Computed values

Q: What does r²SCAN+rVV10 shifted to the HSE06 gap give for KHgCl3 in No. 12?
A: The optical absorption edge at 1 μm⁻¹ (direct transitions only) is 4.00 eV, the calculated absorption edge offset above E_g is 0.04 eV, the optical absorption edge at 10 μm⁻¹ (direct transitions only) is 4.52 eV, the coefficient of direct absorption for 589 nm light is 0.00 per μm and the ideal PCE at 0.5 μm absorber thickness (direct transitions only) is 0.0 %.

Q: What does r²SCAN give for AuAlSn in No. 12?
A: The plasma energy is 5.99 eV, the RMS Fermi velocity is 9.88 ×10⁵ m/s, the figure of merit ρ_0λ is 14.6 ×10⁻¹⁶ Ω m², the lowest free-carrier plasma energy is 4.77 eV, the largest intraband plasma frequency is 6.78 eV and the resistivity–mean free path product along the best axis is 12.4 ×10⁻¹⁶ Ω m².

Q: What does r²SCAN give for Tl3Mn2CrS6 in No. 12?
A: The average Tl Bader charge is 0.57 e, the average Mn Bader charge is 1.34 e, the average Cr Bader charge is 1.41 e and the average S Bader charge is -0.97 e.

Task: estimate the r²SCAN+U result for Y3MoO7 in No. 20.
Answer: m_e* 1.20 m₀